Simulation summary

Formula  Symmetry  Case  Functional  Remark  Magnetic moment per atom [Bohr magnetons per atom]  experiment
rhombohedral CoPd  R-3m  (10-10) biaxial strain, ε = +1.5%  GGA-PBE  -  1.1  unstrained CoPd (Fm-3m): saturation moment per atom = 1.16 μB (extrapolated to 0 K and infinite field, magnetic induction)
orthorhombic FeMn7Ni8  Fmmm  -0.5% axial strain in the [100] direction  GGA-PBE  -  2.1  -
rutile-type F2V  -  (001) biaxial strain, ε = +1%  r2SCAN0  -  1.0  -
monoclinic AgCr2CuO4  C2/m  applied [100]–[010] shear of +6.75%  WC+U  -  0.8  -
rhombohedral Fe3Li3O8Pd  R-3m  (0001) biaxial strain, ε = +1.6%  revTPSS  -  1.0  -
Fe5Co4Pd  P4/mmm  -  GGA-PBE  -  2.1  -
rhombohedral MnPSe3  R-3  under 4 GPa pressure  rSCAN  -  0.0  -
BiVSe4  Cm  at 1 GPa  r2SCAN+rVV10  -  0.1  -
CsSc2CrF10  Pmma  -  r²SCAN  -  0.0  -
tetragonal Co3Fe4Ni  P4/mmm  applied [100]–[001] shear of +2.25%  LDA  -  2.1  -
rutile VO2  P42/mnm  at 3 GPa  r²SCAN  -  0.3  -
Ta3Fe8Al  P3m1  -  GGA-PBE  -  0.0  -
Cd2FeNiO5  Ima2  -  PBE+U  -  0.4  -
tetragonal Co2FeNi4Pt  P-4m2  -  LDA (VWN)  -  1.1  -
Br8NiZn3  -  freestanding sheet  r²SCAN  -  0.2  -
cubic Co2Ta  Fd-3m  lattice fixed to that of TaV2  r²SCAN  -  1.3  -
CuFeSeTe  Pmm2  -0.8% biaxial strain in the (001) plane  LDA  -  0.0  -
monoclinic CrLi4MnO6  C2/c  -  PBE+U  -  0.4  -
trigonal CdCrF6Na  P-31c  -  r²SCAN  -  0.3  -
Ni  -  -  GGA-PBEsol  -  0.6  saturation moment per atom = 0.6 μB (fcc)
cubic H6LiSrTi  F-43m  -1% axial strain in the [111] direction  AM05  -  0.1  -
B2 ZnEr  Pm-3m  -  GGA-PBE  -  1.2  -
Re2S3Te  P3m1  -  LDA  -  0.0  -
tetragonal CeGa2Ni2  I4/mmm  -  r²SCAN  doubtful  0.2  -